{"formula": "Rb2SiOS2", "sg": "No. 12", "xc": "r2SCAN+rVV10", "ΔHf [eV per atom]": -1.76}
{"formula": "Ca4AgIn", "sg": "P21/m", "xc": "r2SCAN", "ΔHf [eV per atom]": -0.30}
{"formula": "Y2ZnSi2", "sg": "No. 127", "xc": "r2SCAN", "ΔHf [eV per atom]": -0.73}
{"formula": "LaAu4Al8Ge", "sg": "No. 139", "xc": "r2SCAN", "ΔHf [eV per atom]": -0.60}
{"formula": "InSn", "sg": "No. 65", "xc": "r2SCAN", "ΔHf [eV per atom]": 0.12}
{"formula": "Ba2HI2F", "sg": "No. 115", "xc": "r2SCAN+rVV10", "ΔHf [eV per atom]": -2.35}
{"formula": "Li2MoBr6", "sg": "No. 148", "xc": "r2SCAN+U+rVV10", "ΔHf [eV per atom]": -1.14}
{"formula": "K4CdAsP", "sg": "No. 160", "xc": "r2SCAN+rVV10", "ΔHf [eV per atom]": -0.49}
{"formula": "MgAs2I8", "sg": "No. 2", "xc": "r2SCAN+rVV10", "ΔHf [eV per atom]": -0.46}
{"formula": "Ca2In3", "sg": "No. 43", "xc": "r2SCAN", "ΔHf [eV per atom]": -0.53}
{"formula": "TlFeHfS3", "sg": "No. 63", "xc": "r2SCAN", "ΔHf [eV per atom]": -1.10}
{"formula": "Zr4Co2In4Sn", "sg": "No. 10", "xc": "r2SCAN", "ΔHf [eV per atom]": -0.41}
{"formula": "TaV8W3", "sg": "P3m1", "xc": "r2SCAN", "ΔHf [eV per atom]": -0.07}
{"formula": "V2CuAl", "sg": "No. 11", "xc": "r2SCAN", "ΔHf [eV per atom]": -0.17}
{"formula": "NbCoGa2", "sg": "No. 123", "xc": "r2SCAN", "ΔHf [eV per atom]": -0.26}
{"formula": "LaCuSi", "sg": "P-6m2", "xc": "r2SCAN", "ΔHf [eV per atom]": -0.66}
{"formula": "Ca3Fe2Zr2SiO12", "sg": "No. 142", "xc": "r2SCAN+U", "ΔHf [eV per atom]": -3.13}
{"formula": "CsRb3Cr2O8", "sg": "P-3m1", "xc": "r2SCAN", "ΔHf [eV per atom]": -2.10}
{"formula": "PuHfF7", "sg": "No. 4", "xc": "r2SCAN+U", "ΔHf [eV per atom]": -4.11}
{"formula": "K2NaCu2Cl6", "sg": "No. 12", "xc": "r2SCAN+U+rVV10", "ΔHf [eV per atom]": -1.47}
{"formula": "LiTlSr2Br6", "sg": "R3", "xc": "r2SCAN+rVV10", "ΔHf [eV per atom]": -1.93}
{"formula": "Ba3YGa2O8", "sg": "No. 12", "xc": "r2SCAN", "ΔHf [eV per atom]": -2.73}
{"formula": "Cu7PSe6", "sg": "No. 33", "xc": "r2SCAN", "ΔHf [eV per atom]": -0.13}
{"formula": "BaMgPd", "sg": "No. 62", "xc": "r2SCAN", "ΔHf [eV per atom]": -0.49}
{"formula": "ScRhAu2", "sg": "I4/mmm", "xc": "r2SCAN", "ΔHf [eV per atom]": -0.68}
{"formula": "Fe3GaAs", "sg": "No. 187", "xc": "r2SCAN", "ΔHf [eV per atom]": -0.07}
{"formula": "SrIr4SnP2", "sg": "No. 123", "xc": "r2SCAN", "ΔHf [eV per atom]": -0.65}
{"formula": "Pb2NpTeO8", "sg": "No. 14", "xc": "r2SCAN", "ΔHf [eV per atom]": -1.89}
{"formula": "KAuSe", "sg": "Cmcm", "xc": "r2SCAN+rVV10", "ΔHf [eV per atom]": -0.80}
{"formula": "K2SiSeS2", "sg": "No. 12", "xc": "r2SCAN+rVV10", "ΔHf [eV per atom]": -1.25}
{"formula": "BiCu3Se4", "sg": "No. 31", "xc": "r2SCAN", "ΔHf [eV per atom]": -0.22}
{"formula": "KNa5Be8O11", "sg": "P-1", "xc": "r2SCAN", "ΔHf [eV per atom]": -2.44}